Formula; Space group; System; Method; Remark; Result; measured
ordered Si1.5Ge0.5C; Imm2, no. 44; (1 0 0) face, 9.4 Å thick film; DFT (PBEsol); -; ionisation energy 5.3 eV; -
iron(III) chloride (FeCl3); P312, no. 149; -; DFT (PBEsol); -; calculated electronic band gap 0.3 eV; -
rutile-type zirconium oxide; -; (0 0 1) face, 8.1 Å thick film; HSE06@PBE; -; electron affinity 1.4 eV; ZrO2 (phase not stated): electron affinity 2.07 eV
ordered NaTa0.5Nb0.5O3; P4mm, no. 99; -; DFT (PBE); -; "ρ_calc 5.447 g/cc; mean nearest-neighbor separation 2.068 Å; cell length a 5.600 Å; unit-cell edge length c 4.043 Å; mean nearest-neighbour (NN) distance of sodium for a coordination number of 12 2.830 Å"; -
ordered W0.75Mo0.25SeTe; P3m1, no. 156; -; rev-vdW-DF2; -; "cell length a 3.417 Å; unit-cell edge length c 27.19 Å"; -
Te2S; C2, no. 5; -; rSCAN; doubtful: it includes the strain energy of another functional's geometry; ΔE_mix vs. P3121 S and P3121 Te 28.73 meV/atom; -
ordered Sn0.375Si0.125Ge0.5; P-43m, no. 215; P substitutional on Ge (PGe), dopant: P, 6.25%; DFT (r2SCAN); -; DOS within ~0.4 eV of EF 0.130 states/eV per atom; -
WMoO6; P4cc; neutral W vacancy, 32-atom cell, from the pure elements; DFT (PBE); -; formation energy 17.7 eV; -
rock-salt HfC; Fm-3m; (001) surface, 9.3 Å film; DFT (PBEsol); -; workfunction 4.1 eV; HfC (Fm-3m): work function 3.4 eV
WGeSi; I4mm, no. 107; (1 0 0) face, 8.1 Å thick film; DFT (PBE); -; workfunction 4.8 eV; -
RuCo5Al6; P4/mmm, no. 123; neutral O at an interstitial site (O_{i}), periodic cell with 24 atoms; DFT (PBE); -; DOS within ~0.4 eV of EF 0.456 states/eV per atom; -
Zr3MoC4; R-3m, no. 166; -; DFT (r2SCAN); -; DOS within ~0.4 eV of EF 0.238 states/eV per atom; -
LaMn2Li3; P6/mmm, no. 191; Lu substitutional on La (LuLa), site fraction 1/6; DFT (PBEsol); -; substitution energy E_sub 0.3 eV; -
2H-elemental silicon; -; (10-10) face, 10.0 Å slab, dangling bonds saturated with H; BLYP; -; ionisation energy 4.5 eV; -
HfSnS2Te2; Pm, no. 6; freestanding sheet, 1L; PBE+D3(BJ); doubtful; workfunction 5.3 eV; -
TaTi3Si4; Pmmm, no. 47; As substitutional on Si (AsSi) (site 1 of 2), site fraction 1/16; DFT (PBEsol); -; substitution energy E_sub 0.1 eV; -